{"compound": "C3 Hg1 K1 N3 S3", "space_group": "P21/m", "method": "r²SCAN", "elastic constant (C44) [GPa]": 2.7, "elastic constant (C55) [GPa]": 5.3, "elastic constant (C66) [GPa]": 5.2, "elastic constant (C15) [GPa]": 1.7, "elastic constant (C25) [GPa]": 0.0, "elastic constant (C35) [GPa]": -3.3}